| formula | space group | case | method | remark | result |
|---|---|---|---|---|---|
| Al<sub>2</sub>GaInP<sub>4</sub> | R3m, no. 160 | - | AM05 | - | electron effective mass 0.36 electron masses |
| AgH<sub>4</sub>Li<sub>3</sub>Se<sub>4</sub> | P2, no. 3 | - | HSE06 | - | formation energy -0.57 eV per atom |
| Hg2PbSiAs4 | I-42m | - | WC | doubtful: it includes the strain energy of another functional's geometry | formation energy 0.06 eV per atom |
| BeMgTe<sub>4</sub>Zn<sub>2</sub> | P3m1, no. 156 | - | r2SCAN | - | electron effective mass 0.17 electron masses |
| Cd<sub>2</sub>Pb<sub>2</sub>SSe<sub>3</sub> | R3m, no. 160 | - | MACE-MPA-0 (machine-learned potential) | - | formation energy -0.49 eV per atom |
| AcLaSeTe<sub>3</sub>Tl<sub>2</sub> | P1, no. 1 | - | r2SCAN | - | volume 38.2 Å³ per atom |
| Cd<sub>3</sub>Te<sub>5</sub>Zn<sub>2</sub> | Cm, no. 8 | - | PET-OMAD-S (machine-learned potential) | - | bulk modulus 43 GPa |
| Ag<sub>8</sub>Ga | I4/mmm, no. 139 | - | LDA | - | computed band gap 0.00 eV |
| Ag<sub>2</sub>Li<sub>7</sub>Mg<sub>5</sub>Ni<sub>4</sub> | Cm, no. 8 | - | r2SCAN+SOC | - | density of states within about 0.4 eV of the Fermi level 0.397 states/eV per atom |
| BaSb | P-62m, no. 189 | - | vdW-DF-cx | - | volume 42.1 Å³ per atom |
| Cd<sub>3</sub>S<sub>4</sub>Zn | Pm, no. 6 | - | HSE06 | - | mean distance from the Zn site to its 4 nearest neighbours 2.389 Å |
| La3FeAl2O9 | Cmmm | +0.8% uniaxial strain along [010] | AM05 | - | magnetic moment 0.28 μB per atom |